DFT results

Calculations on the decomposition of surface-bound N2O to surface-bound NO and N on Mo(110) with 10.7 coadsorbed O atoms per nm² (lateral cell area: 1.12 nm²) with rev-vdW-DF2 (remark: this method missed its lab check on clean surfaces' barriers; the layer has a lower arrangement that the search missed; the barrier may be far too high, as the path may not begin at the reactant's lowest pose; the layer rearranges into a higher form than its reference, and a lower one may exist; the barrier may be far too high, as the top wasn't joined to the reactant; no saddle, as the path falls straight to the products) yield a highest energy on the proposed pathway, relative to the vapour-phase reactant of -1.05 eV.
With r2SCAN+rVV10//rev-vdW-DF2, we obtain for the reaction HI* → H* + I* on Al/Rh-terminated RhAl(110) precovered with 7.9 P per nm² (1.01 nm² cell) (remark: the same calculation in rev-vdW-DF2 missed its lab check on clean surfaces' barriers; the layer has a lower arrangement that the search missed; the search may have missed a lower arrangement of the layer; no saddle, as the path falls straight to the products; a reactant or product has no intact minimum) a highest energy on the proposed pathway, relative to the vapour-phase reactant of -0.49 eV.
Calculations on the reaction Si3H8* → SiH3SiH2SiH2* + H* on Si-terminated NbSi2(10-12) precovered with 16.9 Nb per nm² (1.53 nm² cell) with r2SCAN+rVV10//rev-vdW-DF2 (remark: the same calculation in rev-vdW-DF2 missed its lab check on clean surfaces' barriers; the surface itself rearranges; the layer rearranges into a lower form than its reference; the layer is metastable; no saddle, as the path falls straight to the products; a reactant or product has no intact minimum; further bonds break past the saddle) yield a highest energy on the proposed pathway, relative to the vapour-phase reactant of -2.76 eV.
Calculations on the surface reaction RuCl2(CO)3* → RuCl(CO)3* + Cl* on the (110) face of CsCl-type RuSi with mixed Ru–Si termination and 16.5 preadsorbed Ru per nm² (lateral cell area: 0.97 nm²) with optB88-vdW//rev-vdW-DF2 (remark: the same calculation in rev-vdW-DF2 missed its lab check on clean surfaces' barriers; the program warned about an electronic state; no saddle, as the path falls straight to the products; further bonds break past the saddle) yield a highest energy on the proposed pathway, relative to the vapour-phase reactant of -5.81 eV.
With r2SCAN+rVV10//rev-vdW-DF2, we obtain for the reaction Ru(C6H6)(chd)* → Ru(C6H6)* + chd* on Ru(10-15) precovered with 5.9 O per nm² (1.69 nm² cell, chd: 1,3-cyclohexadiene) (remark: the same calculation in rev-vdW-DF2 missed its lab check on clean surfaces' barriers; the barrier may be far too high, as the path may not begin at the reactant's lowest pose; the layer rearranges into a higher form than its reference, and a lower one may exist; the search may have missed a lower arrangement of the layer; no saddle was found on the path) a highest energy on the proposed pathway, relative to the vapour-phase reactant of -2.75 eV and an E_top − E_top(clean surface) for the proposed reaction path, both vs. gas phase of 1.52 eV.
Calculations on the dissociation of adsorbed Co(CO)3(NO) into adsorbed Co(CO)2(NO) and CO on Si-terminated CoSi2(111) with 5.4 preadsorbed Co atoms per nm² (lateral cell area: 1.12 nm²) with r2SCAN+rVV10//rev-vdW-DF2 (remark: the same calculation in rev-vdW-DF2 missed its lab check on clean surfaces' barriers; may include the slab's own magnetism; no saddle was found on the path; the top lies below the separated reactants or products) yield a highest energy on the proposed pathway, relative to the vapour-phase reactant of -2.98 eV.
With optB88-vdW//rev-vdW-DF2, we obtain for Br–H bond scission of HBr* to Br* + H* over the Hf/N termination of HfN(100) (remark: the same calculation in rev-vdW-DF2 missed its lab check; probably too high; no saddle, as the path falls straight to the products; a reactant or product has no intact minimum) a highest energy on the proposed pathway, relative to the vapour-phase reactant of -0.58 eV.
Calculations on the reaction RhCl(CO)2* → Rh(CO)2* + Cl* on Rh(211) precovered with 5.6 Cl per nm² (1.07 nm² cell) with optB88-vdW//rev-vdW-DF2 (remark: the same calculation in rev-vdW-DF2 missed its lab check on clean surfaces' barriers; any barrier to entering the layer is left out; no saddle, and the path may rise further) yield a highest energy on the proposed pathway, relative to the vapour-phase reactant of -2.78 eV.